{"compound": "V_O + 2 N (replacing 2 O beside the vacancy) near the a-InGaZnO4/a-SiO2 interface (model no. 2)", "system": "depth in a-InGaZnO4 = 1.2 Å, relative to interface 1", "method": "hybrid DFT (HSE06)", "remark": "one site in one model", "net spin moment (charge state +1) [μB]": 1, "largest Hirshfeld spin of one atom, on N (charge state +1) [μB]": 0.81}
{"compound": "interface between Si4O5N2 and Si(001)", "system": "Si dangling bond (backed by three Si, a model of the Pb1 centre) with P in place of the Si near the interface, 1.1 Å from interface 2 on the Si side", "method": "hybrid DFT (HSE06)", "remark": "one site in one model", "net spin moment (charge state +1) [μB]": 1, "length of the P atom's shortest bond, to Si (charge state +1) [Å]": 2.246, "intrinsic atomic orbital (IAO) charge of the P atom (charge state +1) [e]": -0.13, "largest Hirshfeld spin of one atom, on P (charge state +1) [μB]": 0.63}
{"compound": "near-interfacial V_O defect with one N atom added, a-Al2O3 on a-InGaZn4O7", "system": "depth in a-Al2O3 = 1.9 Å, relative to interface 1", "method": "hybrid DFT (HSE06)", "remark": "one site in one model", "net spin moment (charge state 0) [μB]": 1, "length of the N atom's shortest bond, to Al (charge state 0) [Å]": 1.863, "intrinsic atomic orbital (IAO) charge of the N atom (charge state 0) [e]": -0.78, "largest Hirshfeld spin of one atom, on N (charge state 0) [μB]": 0.72}
{"compound": "O vacancy near the interface of Al2O3 on cation-terminated In0.5Ga0.5As(001)", "system": "0.8 Å into the amorphous Al2O3 from interface 2, the lower cation-terminated (001) face of In0.5Ga0.5As against Al2O3, at a site bonded to 1 Al + 1 Ga + 1 In", "method": "hybrid DFT (HSE06)", "remark": "one site in one model", "net spin moment (charge state +2) [μB]": 0.00, "shortest distance across the vacancy, Al-In (charge state +2) [Å]": 4.54}
{"compound": "amorphous SiOₓ (x = 1.75) containing one interstitial Li atom", "system": "charge state q = +1, lowest-energy site per supercell, averaged over supercells", "method": "DFT (r2SCAN)", "remark": "the glass is a bond-switching model", "net spin moment [μB]": 0}
{"compound": "one Br atom on free-standing monolayer h-BN with a four-atom hole (one N and its three neighbours) whose 6 rim atoms are replaced by O", "system": "at the transition state for passing through", "method": "rev-vdW-DF2 on r²SCAN+rVV10 geometries", "net spin moment [μB]": 1}
{"compound": "interstitial H near the SiO2/Si0.75Ge0.25(110) interface, with the Si0.75Ge0.25 strained to Si", "system": "depth 0.1 Å in Si0.75Ge0.25 (interface 2), 2-fold Si coordination for q = +1, 1-fold for q = -1", "method": "hybrid DFT (HSE06)", "remark": "one site in one model; its depth differs with its charge", "net spin moment (charge state +1) [μB]": 0.00, "length of the H atom's shortest bond, to Si (charge state +1) [Å]": 1.581, "intrinsic atomic orbital (IAO) charge of the H atom (charge state +1) [e]": -0.16}
{"compound": "interstitial H near the a-ZrO2/a-Al2O3 interface", "system": "0.6 Å from interface 1 in a-Al2O3, bonded to 1 O for q = +1 and to 2 Zr for q = -1", "method": "hybrid DFT (HSE06)", "remark": "one site in one model", "net spin moment (charge state +1) [μB]": 0.00, "length of the H atom's shortest bond, to O (charge state +1) [Å]": 0.964, "intrinsic atomic orbital (IAO) charge of the H atom (charge state +1) [e]": 0.38}
{"compound": "C on O's site with added F near the interface of amorphous Al2O3 on amorphous InGaZnO4", "system": "2.8 Å into the amorphous InGaZnO4 from interface 1", "method": "hybrid DFT (HSE06)", "remark": "one site in one model", "net spin moment (charge state +4) [μB]": 1, "largest Hirshfeld spin of one atom, on C (charge state +4) [μB]": 0.33}
{"compound": "threefold-coordinated Si defect (bonded to three Si) to which H is added, near the interface of SiO2 on (001)-oriented Si", "system": "0.8 Å from interface 2 on the Si side", "method": "hybrid DFT (HSE06)", "remark": "one site in one model", "net spin moment (charge state 0) [μB]": 0.00}
{"compound": "N on O's site with added H near the interface of amorphous HfO2 on amorphous InGaZn4O7", "system": "0.5 Å into the amorphous InGaZn4O7 from interface 1", "method": "hybrid DFT (HSE06)", "remark": "one site in one model", "net spin moment (charge state 0) [μB]": 0.00}
{"compound": "Al_ads on free-standing monolayer penta-PdSe2", "method": "hybrid DFT (HSE06)", "remark": "such sites, shapes and spins missed their lab check", "net spin moment (charge +1) [μB]": 0.0, "distance from the Al atom to its nearest neighbour, Se (charge +1) [Å]": 2.24, "Bader charge of the Al atom (charge +1) [e]": 2.17, "net spin moment (charge 0) [μB]": 1, "distance from the Al atom to its nearest neighbour, Se (charge 0) [Å]": 2.27, "Bader charge of the Al atom (charge 0) [e]": 2.18}
{"compound": "W_Se adjacent to V_Se in the same Se plane, free-standing 2H-WSe2 single layer", "method": "hybrid DFT (HSE06)", "remark": "such sites, shapes and spins missed their lab check", "net spin moment (charge +2) [μB]": 0.0, "net spin moment (charge +1) [μB]": 1, "net spin moment (charge 0) [μB]": 0.0, "net spin moment (charge -1) [μB]": 1}
{"compound": "Mo_Se adjacent to V_Se in the same Se plane, free-standing 2H-MoSe2 single layer", "method": "hybrid DFT (HSE06)", "remark": "may be a broken-symmetry spin state; such sites, shapes and spins missed their lab check", "net spin moment (charge -1) [μB]": 1}
{"compound": "O vacancy with 2 added H atoms near the amorphous HfO2/amorphous In3GaZn2O8 interface", "system": "depth in a-In3GaZn2O8 = 0.5 Å, relative to interface 1", "method": "hybrid DFT (HSE06)", "remark": "one site in one model; the passivant doesn't stay bonded at the defect", "net spin moment (charge state +4) [μB]": 0.00}
{"compound": "2H-MoS2 (monolayer, free-standing), defect: NH3_S", "method": "hybrid DFT (HSE06)", "remark": "the same atoms are lower as another defect; such sites, shapes and spins missed their lab check", "net spin moment (charge +2) [μB]": 0.0, "net spin moment (charge +1) [μB]": 1, "net spin moment (charge -1) [μB]": 1}